First-principles data

r2SCAN run on Mn2FeIrAs2 (P-4m2) finished: volume = 15.3 Å³ per atom
r2SCAN run on TaP (P63/mmc) finished: volume = 16.0 Å³ per atom
r2SCAN run on Cs2LiGaF6 (P-3m1) finished: net magnetic moment = 0.00 μB per atom
r2SCAN+rVV10 run on Cr3O2F4 (P4_12_12) finished: largest atomic moment = 2.68 μB, magnetisation = 1.18 T, size of the spin polarisation at Fermi level = 100 %, lead of parallel spins over the best other order = 23 meV per magnetic atom
r2SCAN run on InTaF6 (Fm-3m) finished: volume = 25.7 Å³ per atom
HSE06 run on Mn2VF6 (P-31m) finished: largest atomic moment = 4.28 μB, magnetisation = 0.71 T, lead of parallel spins over the best other order = -10 meV per magnetic atom
r2SCAN run on Cs2Au2CdAs2 (C2/m) finished: theoretical band gap = 1.57 eV
r2SCAN+U+rVV10 run on LiMnO2 (Pnnm) finished: density = 4.35 g/cm³ [measured: LiMnO2 (orthorhombic, Pmmn): density = 4.2 g/cm³]
r2SCAN+rVV10 run on Sc2OCl (P-3m1) finished: density = 3.57 g/cm³, energy above competing phases = 49 meV/atom, cohesive energy = 5.61 eV/atom, states at Fermi level = 0.35 per eV per atom
r2SCAN run on KAg4F4 (Cmmm) finished: formation energy = -1.45 eV per atom
an optimally tuned hybrid with spin-orbit coupling and PBEsol's permittivity run on Cd3AsI3 (Cm), permittivity: PBEsol finished: theoretical band gap = 2.45 eV
r2SCAN run on Na2Ta2CSb2 (I4/mmm) finished: density = 7.39 g/cm³, energy above competing phases = 231 meV/atom, cohesive energy = 4.73 eV/atom, states at Fermi level = 0.45 per eV per atom